DFT results

LAK on r²SCAN geometries run on InGaZnO4 in the amorphous state, O atom (bonded to 1 In and 3 Zn; 3.52 Å from the defect) at an O vacancy holding one H (charge -1; as H on metal; the missing O was bonded to 1 In, 1 Ga and 1 Zn; nearest metals In at 1.6 Å, Ga at 1.7 Å, Zn at 2.5 Å, Zn at 2.7 Å and Ga at 3.7 Å) (remark: such values missed their lab check; a learned potential made the glass; metals trap two of the electrons, and in HSE06 such forms are almost never as stable as charge +1) finished: ¹⁷O quadrupole coupling constant (C_Q) = 1.27 MHz